DFT results

Q: What does rev-vdW-DF2//r2SCAN+rVV10 give for the reaction SiCl2(g) + H* → SiHCl2* (insertion in a surface bond) at a surface Ge atom next to Si on H-covered Si(001)-2×1 (2.36 nm² cell) (remark: not checked against measurements)?
A: The ΔE‡ (from the adsorbed state) is 0.69 eV, the E_TS relative to separated reactants is 0.10 eV, the energy barrier of the reverse step is 1.97 eV and the maximum uphill energy along the reaction pathway, from any state to any later one is 0.69 eV.

Q: What does DFT (PBEsol) give for S at the Σ5 (210)[001] symmetric tilt grain boundary in fcc Rh (1.24 solute atoms per nm²) (remark: the same calculation in r2SCAN missed its lab check)?
A: The min. E_seg, E(most stable segregation site) − E(most stable site in bulk Rh) is -1.75 eV.

Q: What does HSE06 hybrid DFT give for AuMg3 (P-3c1, no. 165) (r2SCAN lattice parameters and atomic positions)?
A: The ρλ along the a axis at constant λ is 14.4 ×10⁻¹⁶ Ω m², the c-axis ρ₀λ figure of merit in the constant-mean-free-path approximation is 20.4 ×10⁻¹⁶ Ω m² and the ratio λ/⟨σ⟩ of mean free path to direction-averaged conductivity (constant λ) is 16.0 ×10⁻¹⁶ Ω m².

Q: What does ωB97M-V/SMD//B3LYP-D4 with no outer waters give for the aqueous conversion of [Cd(HPO4)(H2O)5] (distorted octahedral, singlet, ligand bound by 1 phosphoryl O, protonated at phosphoryl O) to [Cd(HPO4)(H2O)4] (trigonal bipyramidal, singlet, ligand bound by 1 phosphoryl O, protonated at phosphoryl O) (balanced by liquid water; ligand, in any protonation state: phosphate) (remark: not checked against measurements)?
A: The standard Gibbs energy change at 25 °C is -3.9 kJ/mol.

Q: What does PBEsol ΔSCF on r2SCAN+rVV10 geometries give for an F atom (bonded to Ir of the surface; F-surface Ir 1.94 Å) of reacted NF3 (split into NO (with O from the slab, with no bond to the surface) and 3 × F (on Ir)) on Ir(111), with a quarter layer of O in fcc hollows (2×2) (coverage 0.98 per nm²) (remark: not checked against measurements; other products may be lower)?
A: The chemical shift of the fluorine 1s binding energy relative to fluorine bonded to nitrogen in NF3 vapour, corrected by adding the work function of the adsorbate-free surface is -7.01 eV.

Task: estimate the r2SCAN+rVV10 result for vacancy-compensated antipolar Pbca-Hf0.5Zr0.5O2 (12.5 cation% Gd, 6.25 cation% Ti, 3.12% of O sites vacant) (stress-free, Hf13Zr13Gd4Ti2O62 SQS supercell, one configuration).
Answer: volume/cation 34.03 Å^3

Task: estimate the ωB97X-D3(BJ) result for gaseous CoMe⁺ (quartet, cation of: methylcobalt).
Answer: Co–C distance 1.918 Å

Q: What does ωB97M-V//r2SCAN+rVV10 give for the reaction O-H* + Zr(NMe2)4 → O-Zr(NMe2)3* + HNMe2 (Zr(NMe2)4 = tetrakis(dimethylamido)zirconium) at a full inhibitor layer of (dimethylamino)trimethylsilane (bound by SiMe3(NMe2) + H* → SiC3H9* + C2H7N; 2.8 per nm²), less one molecule per cell, on a-SiO2 with a surface OH coverage of 4.1 per nm² (1.45 nm² supercell) (remark: not checked against measurements; one patch of a glass that a learned potential made; the slab has a lower form)?
A: The reaction energy before product desorption, relative to the separated reactants is -2.12 eV and the ΔE, separated reactants → separated products is -1.12 eV.

Task: estimate the r2SCAN+rVV10 result for an M-phase (P21/c) Hf0.5Zr0.5O2 (101) film with 12 layers of metal ions and vacuum on both sides (alternating Hf and Zr planes, bare surfaces) (remark: not checked against measurements).
Answer: surface formation energy (mean of both faces) 2.01 J/m², E − E(bulk monoclinic P21/c) 431.2 meV per cation and magnitude of the vacuum-level offset between the two faces 0.01 eV

Task: estimate the ωB97M-V//ωB97X-D3(BJ) result for gaseous RuF2(NH2)⁻ (triplet, anion of: amidodifluororuthenium).
Answer: electronic spin-state splitting E_quintet − E_triplet 0.23 eV

Q: What does r2SCAN meta-GGA give for a Ga atom (bonded to 5 O; to 4 O without the defect; 2.37 Å from the defect) at interstitial H (charge -1; as a hydroxyl; nearest metals Ga at 2.4 Å, Zn at 2.5 Å, Ga at 2.7 Å, In at 2.9 Å and Zn at 3.0 Å) in amorphous InGaZnO4 of low density (5.53 g/cm³) (remark: not checked against measurements; a learned potential made the glass; metals trap two of the electrons, and in HSE06 such forms are almost never as stable as charge +1; includes a lasting rearrangement of the glass; without the cell's charged background, about 0.2 eV higher per unit of positive charge; with the core hole its sign may differ)?
A: The Ga 1s BE shift (initial state only) vs. mean Ga BE of the defect-free film is -0.30 eV and the initial-state contribution to the Ga 1s binding energy shift, referenced to the same atom with no defect present is 0.04 eV.

Task: estimate the HSE06 ΔSCF result for an O atom (bonded to 2 Si at 1.62 to 1.63 Å with an angle of 129°; 3.4 Å from the defect's centre; 2.0 Å into the amorphous SiO2 from the interface) at a Si dangling bond (backed by three Si) with added F (charge 0; 0.6 Å into the Si from the interface) in a stack of nitrided SiO2 on Si(001) (remark: atoms' shifts narrowly missed their lab check; one small model of the interface).
Answer: O 1s BE shift vs. the same atom without the defect -0.10 eV

Q: What does scalar-relativistic MP2 give for an isolated pair of neutral Bi atoms (lowest electronic state found, head-on collision, by centre-of-mass energy) (remark: not checked against measurements)?
A: The distance of closest approach at 300 eV is 1.100 Å.

Task: estimate the ωB97X-D3(BJ) result for the gas-phase TS connecting the reactants Si(CH3)3(OCH3) and Si(OH)(OSiH3)3 with the products Si(OH)(CH3)3 and Si(OCH3)(OSiH3)3 (singlet path; second reactant: a molecular model of a lone silanol; surface modeled: silica).
Answer: imaginary frequency magnitude 89 cm^-1 and Hirshfeld partial charge summed over the first reactant's atoms 0.09 e

Q: What does r2SCAN meta-GGA give for interstitial Ge (Ge_{i}) diffusion in beta-gallium sesquioxide (path: the lowest for long-range travel along one line, charge +2) (remark: a rival form or path lies close; not checked against measurements)?
A: The pressure derivative of the migration barrier, dE_m/dP is -2.2 Å^3, the rate of change of the diffusion barrier with equibiaxial tensile strain in the (001) plane is 92 meV/% and the strain coefficient of the migration energy under uniaxial tension along [100] is -1 meV/%.

Task: estimate the RPBE//rev-vdW-DF2 result for CH2OH_ad → HCHO_ad + H_ad on PtSi (011) (Si-terminated, axes b < a < c) (remark: not checked against measurements).
Answer: reaction energy at infinite separation of the adsorbed species -0.78 eV